Computed values

Hf2N2S (space group P-3m1, No. 164), at 12 GPa / HSE06@PBE / calculated band gap Eg: 1.86 eV
Nb3TaN4 (space group P-6m2), on the lattice of Nb3VN4 / DFT (PBEsol) / DOS within ~0.2 eV of EF: 0.184 states/eV per atom